Simulation summary

Within r2SCAN, Ca3NaSbO6 (space group C2/c, #15) is found to have a magnetization M of 0.00 μ_B/atom.

Li2MgCl4 (lithium magnesium chloride) (space group Pna2_1, #33) was studied in r2SCAN, where its magnetization M equals 0.00 μ_B/atom.

Within r2SCAN+U, Li2CrF5 (lithium chromium fluoride) (space group C2/m, #12) (remark: the magnetic order is undecided) is found to have a magnetization M of 0.38 μ_B/atom.

CsAu2Zn (space group R-3m) was studied in r2SCAN, where its magnetization M equals 0.00 μ_B/atom.

LiSb5S8 (space group P-1, #2) was studied in r2SCAN+rVV10, where its magnetization M equals 0.00 μ_B/atom.

Within r2SCAN+rVV10, LaBr (lanthanum monobromide) (space group R-3m, #166) is found to have a magnetization M of 0.00 μ_B/atom.

Within HSE06+D3, rhombohedral gallium(III) fluoride is found to have a magnetization M of 0.00 μ_B/atom.

Within r2SCAN, BaPbTi2O6 (barium lead titanium oxide) (space group Amm2, #38) is found to have a magnetization M of 0.00 μ_B/atom.